DFT results

## monoclinic ZrO2 [No. 14], Cl–Ta defect pair (Cl_O–Ta_Zr), charge -1, spin 1/2, on the O site with 3 Zr at a mean 2.09 Å, about C1 symmetry, nucleus: Zr with 7 O at 2.07 to 2.30 Å, 3.39 Å from the atom with the most spin
DD-PBE0 on HSE06 geometries results
remark: hardly checked against measurements for such a metal; this charge is never the stable one; the isotropic part is numerically unsure by about 3 MHz; the isotropic part lacks core polarization
⁹¹Zr Fermi contact term A_iso: -6.87 MHz

## ordered Hf0.5Zr0.5O2 [No. 7], W–vacancy defect pair (W_Hf–V_Hf), polar orthorhombic phase, Hf and Zr in alternate (001) planes, charge -3, spin 1/2, about C1 symmetry, nucleus: Zr with 7 O at 1.94 to 2.46 Å, 3.87 Å from the atom with the most spin
r2SCAN on HSE06 geometries results
remark: hardly checked against measurements for such a metal; the isotropic part is numerically unsure by about 3 MHz; the isotropic part lacks core polarization; in a test radical the isotropic part was over 25% off the all-electron value
⁹¹Zr Fermi contact term A_iso: -5.35 MHz